Calculated properties

| compound | space group | case | theory | remark | result |
|---|---|---|---|---|---|
| amorphous indium zinc oxide with an atomic In:Zn ratio of 1:3 | - | Zn atom (with a share of the trapped electrons; neighbours O at 2.00, 2.09 and 2.14 Å; nearest metal Zn at 2.47 Å; 1.85 Å from the defect) at an O vacancy holding one H (charge -1; as H on metal; the missing O was bonded to 1 In and 3 Zn; nearest metals Zn at 1.5 Å, Zn at 1.9 Å, In at 2.2 Å, Zn at 2.7 Å and Zn at 2.9 Å) | r2SCAN | a learned potential made the glass; it may ionize in a larger cell; metals trap two of the electrons, and in HSE06 such forms are almost never as stable as charge +1 | increase in s-electron count within the atomic sphere relative to the same atom without the defect 0.07 |
| cubic ZnS (F-43m) containing 8.0×10²⁰ cm⁻³ substitutional I on S sites (3.12% site fraction) | - | periodic charge-neutral doping, pristine r2SCAN lattice constants, SOC not included | TASK on r²SCAN geometries | not checked against measurements; the sampled k-points may miss some valleys | Fermi energy measured from the bottom of the conduction band in the dopant-free host with as many added electrons and a uniform neutralizing background 0.868 eV |
| baddeleyite-type hafnium(IV) oxide | - | oxygen interstitial complexed with titanium on the hafnium site, charge +1, spin 1/2, about C1 symmetry, nucleus: Hf with 8 O at 2.08 to 2.35 Å, 2.17 Å from the atom with the most spin | DD-PBE0 on HSE06 geometries | - | spin-up minus spin-down electron count in the atom's Voronoi cell -0.012 electrons |
| β-Si3N4(0001) functionalized with NH2 at 6.0/nm² and NH at 6.0/nm² | - | band of the N-H stretch of NH bonded to Hf and Si (one mode per cell) at the reacting site after the step N-H* + N-HfCl3* → (N)2HfCl2* + HCl (earlier: HfCl4 binds at N-H and loses Cl as HCl), supercell cross-section 1.5 nm² | PBEsol | not checked against measurements; another conformer than in r2SCAN+rVV10; the product may have lower forms; rough, from few k-points | sum of the two in-plane components of the infrared intensity per cell 0.8 km/mol |
| hydroxylated hexagonal La2O3(0001), with 10.0 OH per nm² | - | reaction O-Hf(NMe2)3* + H2O → O-Hf(NMe2)2(OH)* + HNMe2 (co-reactant's ligand exchange; following O-H* + Hf(NMe2)4 → O-Hf(NMe2)3* + HNMe2; the grafted Hf is bonded to one O and two OH of the surface), 1.20 nm² cell | HSE06-D3(BJ)//r²SCAN+rVV10 | r2SCAN+rVV10 missed its lab check on barriers; a higher saddle may lie on the way; the saddle covers only a later part of the step; the saddle covers only part of the step | reverse barrier from the adsorbed products -0.01 eV |
| amorphous indium gallium oxide with an atomic In:Ga ratio of 1:2 | - | Ga atom (bonded to 5 O at 1.85 to 2.05 Å), defect-free, melt-quenched sample 3 | r2SCAN | such values missed their lab check; a learned potential made the glass | ⁷¹Ga C_Q 25.9 MHz; quadrupolar asymmetry parameter η_Q 0.28 |
| amorphous InGaZnO4 (cooled at 3 K/ps) | - | Zn atom (bonded to 4 O; 2.91 Å from the defect) (the higher in coupling of 2 such) at an O vacancy with one H 3.6 Å away (charge -1; as H on metal; the missing O was bonded to 2 In and 1 Zn; the metals nearest to the vacant site are Zn at 1.4 Å, Ga at 1.5 Å, In at 2.4 Å, Zn at 2.9 Å and Zn at 3.5 Å) | LAK on r²SCAN geometries | such values missed their lab check; a learned potential made the glass; metals trap two of the electrons, and in HSE06 such forms are almost never as stable as charge +1 | ⁶⁷Zn quadrupolar coupling constant C_Q 28.1 MHz |
| HfCp(NMe2)3 on bare Pd(111) | - | undissociated, 0.95 molecules/nm² | vdW-DF2 | - | shortest N-Pd bond length between adsorbate and surface 2.34 Å |
| wurtzite AlN | P63mc | Mg on Al's site next to Zn on Al's site, charge 0, spin 1, about Cs symmetry, nucleus: N with 3 Al at 1.92 to 1.93 Å and 1 Zn at 2.13 Å, 3.36 Å from the atom with the most spin | r²SCAN on HSE06 geometries | in a test radical the isotropic part was over 25% off the all-electron value | isotropic part of the nitrogen-14 hyperfine tensor 14.0 MHz; axial part b of the ¹⁴N hyperfine interaction (A∥ = a_iso + 2b) 11.6 MHz |
| substitutional H on a top-layer Si site of the Si/Ti-terminated C54 TiSi2(131) surface | - | axes a < b < c, H sits at the side of the vacancy, whose formation is included | RPBE on rescaled rev-vdW-DF2 geometries | the same calculation in rev-vdW-DF2 missed its lab check on pure metals | substitution energy E_sub, H on Si site, μ_H = ½ μ(H2, gas), μ_Si = μ(bulk Si) 0.40 eV; energy change on moving the impurity to this site from an equivalent site 4.6 Å below the surface -1.80 eV |
| α-AlF3(01-12), five-coordinated site | - | reaction Al(dmae)* + 2 F* → Al vacancy + AlF2(dmae)(g) (dmae = 2-dimethylaminoethoxide) at a top Al atom (originally bonded to 5 F), 1.92 nm^2 surface supercell | rev-vdW-DF2//r²SCAN+rVV10 | not checked against measurements | etch product desorption energy 4.77 eV |
| bare Au(111) | - | ordered monolayer of the phosphonic acid C12H11O3P (R-PO(OH)2 → RPO3H* + ½ H2, R = biphenyl-4-yl), 4.58 molecules per nm², 2 per cell | BEEF-vdW on rev-vdW-DF2 geometries | this kind of calculation missed its lab check; such changes were mostly too negative; without the herringbone reconstruction | coating-induced work function change -1.19 eV |
| single P_ad on clean W2N(001) (β-Mo2N type, tetragonal) | - | - | transition-state theory on RPBE with rev-vdW-DF2's prefactor | the same calculation in r2SCAN+rVV10 missed its lab check on barriers; the surface is metastable, as it has a lower form | hopping rate per path in the easiest direction at 25 °C 8.3e-23 s⁻¹; hopping rate per path in the easiest direction at 100 °C 9.4e-16 s⁻¹; hopping rate per path in the easiest direction at 250 °C 1e-07 s⁻¹; hopping rate per path in the easiest direction at 400 °C 0.0029 s⁻¹ |
| B2H6 adsorbed on Ge(100)-(2×1), with one OH and one H on each dimer, and every OH on the same side of the row | - | coverage 0.78 per nm², intact | rev-vdW-DF2//r²SCAN+rVV10 | not checked against measurements | energy of adsorption, negative when adsorption is favorable -0.31 eV |
| mixed adlayer of H2S, SH and H on sphalerite-structure ZnS(110), formed by adsorbing one molecule per top-layer Zn and dissociating a third of the molecules | - | band of the S-H stretch of hydrogen-bonded SH2 bonded to Zn (the lower in wavenumber of 2 such; one mode per cell) at the reacting site before the step S-H* + HfCl4 → S-HfCl3* + HCl, supercell cross-section 1.2 nm² | r²SCAN+rVV10 | rough for a hydrogen-bonded group | anharmonic frequency (Morse estimate) 1879 1/cm |
| gallium monoarsenide | - | hydrogen at an interstitial site complexed with oxygen on the arsenic site, charge 0, C3v symmetry, atom: the defect's H, with 1 Ga as neighbours | r2SCAN | the cell may be too small | largest principal self-force constant with all other atoms frozen 16.0 eV/Å²; on-site IFC (intermediate axis, other atoms fixed) 0.73 eV/Å²; self-force constant along the softest principal axis with the rest of the lattice frozen 0.72 eV/Å²; harmonic zero-point energy difference (H minus D) 53 meV |